At the ωB97M-V/SMD//B3LYP-D4 level, the aqueous cleavage of the Si-N bond of Si(OSiH3)(NH2)2-NHSiH3 (a cluster model of silicon oxynitride) by water (helped by NH3) (3 further explicit waters, etchant at 1 mol/L, associative path) (remark: this method missed its lab check; the change with temperature is unreliable; probably overstates the barrier, as another protonated group would leave first; ωB97M-V's Si-N barriers are far below those from measured etch rates) shows a Gibbs free energy of activation ΔG‡ at 80 °C for the greatest climb from the reactants or any previously reached minimum of 62.1 kJ mol⁻¹ and a log10(k_Eyring/s⁻¹) per bond at 80 °C with 1 mol/L etchant of 3.7.